Computed values

Task: estimate the DFT (r2SCAN) result for chalcopyrite BeCN2.
Answer: elastic stiffness constant C33 595.7 GPa, elastic stiffness constant C44 394.8 GPa, ν_VRH 0.146, speed of sound (longitudinal, polycrystalline) 14.91 km s⁻¹, v_t (polycrystal) 9.602 km s⁻¹ and Debye characteristic temperature from elastic data 1716 K

Task: estimate the DFT (r2SCAN) result for Ga5C3N (P63mc) (cell parameters taken from Al5C3N).
Answer: elastic stiffness constant C33 436.3 GPa, elastic stiffness constant C44 102.9 GPa, ν_VRH 0.275, speed of sound (longitudinal, polycrystalline) 7.629 km s⁻¹, v_t (polycrystal) 4.250 km s⁻¹ and Debye characteristic temperature from elastic data 628.6 K

Task: estimate the DFT (r2SCAN) result for La2NiPtGa4Al8 (I4/mmm).
Answer: elastic stiffness constant C33 173.4 GPa, elastic stiffness constant C44 67.65 GPa, ν_VRH 0.239, speed of sound (longitudinal, polycrystalline) 5.630 km s⁻¹, v_t (polycrystal) 3.297 km s⁻¹ and Debye characteristic temperature from elastic data 412.3 K

Task: estimate the hybrid DFT (HSE06) result for Rb2NaBi (P63/mmc).
Answer: elastic stiffness constant C33 18.57 GPa, elastic stiffness constant C44 6.95 GPa, ν_VRH 0.235, speed of sound (longitudinal, polycrystalline) 2.407 km s⁻¹, v_t (polycrystal) 1.416 km s⁻¹ and Debye characteristic temperature from elastic data 132.4 K

Q: What does DFT (r2SCAN) give for ZrIr2Au (P4/mmm) (remark: doubtful)?
A: The elastic stiffness constant C33 is 368.8 GPa, the ν_VRH is 0.294 and the speed of sound (longitudinal, polycrystalline) is 4.844 km s⁻¹.

Q: What does DFT (PBEsol) give for Nb4C3P (R-3m)?
A: The elastic stiffness constant C33 is 416.4 GPa, the elastic stiffness constant C44 is 128.0 GPa, the ν_VRH is 0.279, the speed of sound (longitudinal, polycrystalline) is 7.785 km s⁻¹, the v_t (polycrystal) is 4.307 km s⁻¹ and the Debye characteristic temperature from elastic data is 620.3 K.

Q: What does DFT-LDA give for Au5PbGe (P4/mmm)?
A: The elastic stiffness constant C33 is 165.6 GPa, the elastic stiffness constant C44 is 14.63 GPa, the ν_VRH is 0.446, the speed of sound (longitudinal, polycrystalline) is 3.079 km s⁻¹, the v_t (polycrystal) is 0.959 km s⁻¹ and the Debye characteristic temperature from elastic data is 121.7 K.

Task: estimate the DFT (PBEsol) result for ordered ZrRhGa0.5Al0.5 (P-6m2).
Answer: elastic stiffness constant C33 206.3 GPa, elastic stiffness constant C44 45.26 GPa, ν_VRH 0.339, speed of sound (longitudinal, polycrystalline) 5.356 km s⁻¹, v_t (polycrystal) 2.645 km s⁻¹ and Debye characteristic temperature from elastic data 349.7 K

Task: estimate the hybrid DFT (HSE06) result for Re2CrMn3 (R-3m).
Answer: elastic stiffness constant C33 596.5 GPa, elastic stiffness constant C44 158.1 GPa, ν_VRH 0.319, speed of sound (longitudinal, polycrystalline) 6.378 km s⁻¹, v_t (polycrystal) 3.286 km s⁻¹ and Debye characteristic temperature from elastic data 483.7 K

Task: estimate the DFT (PBEsol) result for ScNi2B2C (I4/mmm).
Answer: elastic stiffness constant C33 386.2 GPa, elastic stiffness constant C44 52.57 GPa, maximum zone-centre phonon frequency ω_max of the modelled cell 1369 cm^-1, ν_VRH 0.345, speed of sound (longitudinal, polycrystalline) 7.543 km s⁻¹ and v_t (polycrystal) 3.673 km s⁻¹

Task: estimate the DFT (r2SCAN) result for ZrAlNi6 (P4/mmm).
Answer: elastic stiffness constant C33 267.1 GPa, elastic stiffness constant C44 121.5 GPa, ν_VRH 0.314, speed of sound (longitudinal, polycrystalline) 6.084 km s⁻¹, v_t (polycrystal) 3.171 km s⁻¹ and Debye characteristic temperature from elastic data 463.0 K

Task: estimate the DFT (r2SCAN) result for ordered CaZr0.5Ti0.5N2 (P4mm).
Answer: elastic stiffness constant C33 205.8 GPa, elastic stiffness constant C44 55.99 GPa and ν_VRH 0.396

Task: estimate the DFT (r2SCAN) result for YNi4SnAl2 (R-3m).
Answer: elastic stiffness constant C33 98.27 GPa, elastic stiffness constant C44 30.92 GPa, ν_VRH 0.320, speed of sound (longitudinal, polycrystalline) 4.722 km s⁻¹, v_t (polycrystal) 2.430 km s⁻¹ and Debye characteristic temperature from elastic data 324.4 K

Q: What does DFT (r2SCAN) give for RbTlSc2Se4 (P-6m2) (cell parameters taken from RbTlSc2S4)?
A: The elastic stiffness constant C33 is 134.5 GPa, the elastic stiffness constant C44 is 45.88 GPa, the ν_VRH is 0.291, the speed of sound (longitudinal, polycrystalline) is 4.514 km s⁻¹, the v_t (polycrystal) is 2.451 km s⁻¹ and the Debye characteristic temperature from elastic data is 283.1 K.

Task: estimate the vdW-DF-cx result for SrTiH4 (R-3m).
Answer: elastic stiffness constant C33 178.3 GPa, elastic stiffness constant C44 48.50 GPa, ν_VRH 0.287, speed of sound (longitudinal, polycrystalline) 5.767 km s⁻¹, v_t (polycrystal) 3.149 km s⁻¹ and Debye characteristic temperature from elastic data 477.9 K

Task: estimate the hybrid DFT (HSE06) result for Ni5GaP (P4/mmm) (cell parameters taken from Pd5GaP).
Answer: elastic stiffness constant C33 65.97 GPa, elastic stiffness constant C44 28.33 GPa, ν_VRH 0.107, speed of sound (longitudinal, polycrystalline) 3.420 km s⁻¹, v_t (polycrystal) 2.269 km s⁻¹ and Debye characteristic temperature from elastic data 301.7 K

Task: estimate the DFT (PBEsol) result for ZnSbAs (P3m1).
Answer: elastic stiffness constant C33 91.82 GPa, elastic stiffness constant C44 46.62 GPa, ν_VRH 0.294, speed of sound (longitudinal, polycrystalline) 4.044 km s⁻¹, v_t (polycrystal) 2.184 km s⁻¹ and Debye characteristic temperature from elastic data 263.0 K

Task: estimate the DFT (PBEsol) result for NbGe2O6 (P-31m) (remark: doubtful: a missing or small moment may come from starting with too little spin, or none).
Answer: elastic stiffness constant C33 322.1 GPa and elastic stiffness constant C44 155.3 GPa

Q: What does DFT (PBEsol) give for Ti4MnPd3 (P4/mmm)?
A: The elastic stiffness constant C33 is 237.8 GPa, the elastic stiffness constant C44 is 65.67 GPa, the ν_VRH is 0.362, the speed of sound (longitudinal, polycrystalline) is 5.555 km s⁻¹, the v_t (polycrystal) is 2.586 km s⁻¹ and the Debye characteristic temperature from elastic data is 355.6 K.

Task: estimate the DFT (PBEsol) result for Ba2AuP (R3m).
Answer: elastic stiffness constant C33 46.10 GPa, elastic stiffness constant C44 16.91 GPa, ν_VRH 0.296, speed of sound (longitudinal, polycrystalline) 2.811 km s⁻¹, v_t (polycrystal) 1.514 km s⁻¹ and Debye characteristic temperature from elastic data 154.2 K

Q: What does DFT (PBEsol) give for ordered Ge0.625Si0.375 (P-4m2)?
A: The elastic stiffness constant C33 is 130.2 GPa, the elastic stiffness constant C44 is 65.12 GPa, the ν_VRH is 0.223, the empirically estimated Vickers hardness is 8.100 GPa, the speed of sound (longitudinal, polycrystalline) is 5.942 km s⁻¹ and the v_t (polycrystal) is 3.549 km s⁻¹.

Q: What does DFT (PBEsol) give for Co2ZrSi2 (I4/mmm)?
A: The elastic stiffness constant C33 is 349.9 GPa, the elastic stiffness constant C44 is 124.2 GPa, the ν_VRH is 0.252, the speed of sound (longitudinal, polycrystalline) is 7.320 km s⁻¹, the v_t (polycrystal) is 4.213 km s⁻¹ and the Debye characteristic temperature from elastic data is 590.3 K.

Task: estimate the DFT (r2SCAN) result for Sr4CuAuSb2 (P4/mmm) (on the lattice of Sr4CuAuBi2).
Answer: elastic stiffness constant C33 76.27 GPa, elastic stiffness constant C44 16.14 GPa, ν_VRH 0.238, speed of sound (longitudinal, polycrystalline) 3.331 km s⁻¹, v_t (polycrystal) 1.953 km s⁻¹ and Debye characteristic temperature from elastic data 204.2 K

Task: estimate the DFT (PBEsol) result for KCdInCl6 (P312).
Answer: elastic stiffness constant C33 14.85 GPa, elastic stiffness constant C44 7.17 GPa, ν_VRH 0.319, speed of sound (longitudinal, polycrystalline) 2.947 km s⁻¹, v_t (polycrystal) 1.519 km s⁻¹ and Debye characteristic temperature from elastic data 164.4 K